Computed values

trigonal Sc2InN3 in P-3m1, (10-10) face, 11.1 Å thick film by HSE06+D3(BJ)-ATM => computed minimum direct energy gap 0.895 eV